Computed values

low-density a-InGaZnO₄ model with ρ = 5.24 g·cm⁻³, O atom (bonded to 1 In, 1 Ga and 1 Zn at 1.81 to 2.09 Å), defect-free, quenched sample 5 / LAK on r2SCAN geometries (remark: such values missed their lab check; a learned potential made the glass) / quadrupole coupling C_Q of ¹⁷O 3.91 MHz